First-principles data

Q: What does HSE06 (relaxed in HSE06) give for amorphous InGaZnO$_{4}$ (quenching rate = 270 K/ps) with one O atom replaced by N (per-site values, averaged) (remark: a learned potential made the glass; not checked against measurements, and a related check on crystals missed)?
A: The trap depth E$_{c}$ − E$_{t}$ (0/1+) is 0.81 eV, the trap depth E$_{c}$ − E$_{t}$ (1−/0) is 0.96 eV, the trap level E$_{t}$ − E$_{v}$ (1−/1+) is 1.62 eV, the trap level E$_{t}$ − E$_{v}$ (0/1+) is 1.70 eV and the trap level E$_{t}$ − E$_{v}$ (1−/0) is 1.54 eV.